DFT results

crystal  system  method  remark  result
thermal ALD cycle Mo(CH$_2$CHCHCH$_2$)$_3$/purge/O$_2$/purge/H$_2$/purge for Mo growth on Mo(110)  doses: 10 Pa for 2 s then 100 Pa for 10 s then 100 Pa for 10 s, with 5 s purges  a mean-field microkinetic model on rev-vdW-DF2 (worse than guessing on published processes)  this model missed its lab check; depends on steps whose barriers are unknown; the precursor already loosens a ligand as it lands; the model has no sink for the precursor's carbon, so any that stays limits growth; saturation is unsure, as dense layers rebuild the surface; self-limited growth, with solid MoO2 favoured  net Mo growth per cycle at 300 °C 1.6 atoms/nm²
thermal ALD of Mo3Si on Si-terminated Mo3Si(110) from Mo(C6H6)2, then SiH2Cl2  doses: 10 Pa for 2 s then 100 Pa for 10 s, with 5 s purges  a mean-field microkinetic model on optB88-vdW//rev-vdW-DF2 (worse than guessing on published processes)  this model missed its lab check; the model has no sink for the precursor's carbon, so any that stays limits growth; no growth of Mo3Si, with solid SiC favoured; that may be false, as this functional puts deposition too far uphill; the lack of growth may be false, as a ligand can't leave in the model  net Mo growth per cycle at 100 °C 0.00 atoms/nm²; net Si growth per cycle at 100 °C 0.00 atoms/nm²; net Mo growth per cycle at 200 °C 0.00 atoms/nm²; net Si growth per cycle at 200 °C 0.00 atoms/nm²
thermal atomic layer deposition of MoSi$_2$ on Si-terminated tetragonal MoSi$_2$(112) using Mo((CH$_3$)$_3$CN)2(N(CH$_3$)$_2$)2 followed by SiH$_3$N(CH$_3$)$_2$  doses: 10 Pa for 2 s then 100 Pa for 10 s, with 5 s purges  a mean-field microkinetic model on r2SCAN+rVV10//rev-vdW-DF2 (worse than guessing on published processes)  this model missed its lab check; growth from the precursor alone may be false; the model has no sink for the precursor's carbon, so any that stays limits growth; saturation is unsure, as dense layers rebuild the surface; self-limited growth, off the film's composition, with solid Si3N4 favoured; the precursor alone deposits more if its residues can form a compound  net Mo growth per cycle at 300 °C 2.4 atoms/nm²; net Si growth per cycle at 300 °C 0.00 atoms/nm²